## In₃ZrN₄ [No. 221]
LDA results
min. optical phonon freq. at Γ (imag. as negative): 119.1 cm⁻¹

## B1 InN, -0.75% biaxial strain in the (001) plane
PBEsol results
min. optical phonon freq. at Γ (imag. as negative): 246.6 cm⁻¹

## Sn₂GeSi [No. 115], -1% biaxial strain in the (001) plane
PBEsol results
min. optical phonon freq. at Γ (imag. as negative): 57.89 cm⁻¹

## Au5Cu3Sn8 [C2/m]
PBE results
min. optical phonon freq. at Γ (imag. as negative): 28.62 cm⁻¹

## β-Sn₃N₄
SevenNet-l3i5 (machine-learned potential) results
min. optical phonon freq. at Γ (imag. as negative): 57.18 cm⁻¹

## NaSi₅ [No. 113]
PET-OMat-S (machine-learned potential) results
min. optical phonon freq. at Γ (imag. as negative): 75.38 cm⁻¹

## Ti₂SrBaO₆ [No. 99]
PBEsol results
min. optical phonon freq. at Γ (imag. as negative): -73.95 cm⁻¹
mean electronic dielectric constant ε∞: 6.313
long-wavelength index of refraction (isotropic average): 2.513
measured: Ba0.5Sr0.5TiO3 (alloy, Pm-3m): electronic permittivity 5.48 (298 K, square of refractive index, film deposited at 50% OMR, refractive index squared), refractive index 2.37 (film, at 600 nm, 298 K)

## TiLi₅NAs₂ [No. 123]
MACE-MPA-0 (machine-learned potential) results
min. optical phonon freq. at Γ (imag. as negative): -284.5 cm⁻¹